DFT results

Ba2SiO4 (barium orthosilicate) (P2_1/m), (010) surface, t_film = 11.4 Å
functional: HSE12s
electron affinity χ: 1.43 eV

TaNb3Sn2O12 (P1)
functional: HSE06
mean Nb–neighbor distance (6 nearest neighbors): 2.006 Å

CrGaB2O6 (R-3), neutral B vacancy defect (Vac_B), cell size N_atoms = 40
functional: PBEsol+DMFT
largest paramagnetic-state d-shell local moment at long times: 2.975 Bohr magnetons
maximum equal-time d-shell moment: 3.113 Bohr magnetons

GaAlTeSe (P3m1), neutral Se vacancy defect (Vac_Se) (site 1 of 4), 48-atom cell, μi = μi(pure element)
functional: r2SCAN+D3(BJ)-ATM
formation energy: 3.57 eV